Computed values

crystal  case  theory  remark  (+/-) transition level below the conduction band [eV]
N_O defect in melt-quenched amorphous InGaZnO4 (quench rate: 3 K/ps)  at an O site originally bonded to Zn at 1.97 Å, In at 2.10 Å, In at 2.27 Å, In at 2.45 Å  HSE06 (relaxed in HSE06)  a learned potential made the glass; not checked against measurements, and a related check on crystals missed; the RPA puts such levels lower in energy; one site in one model  0.83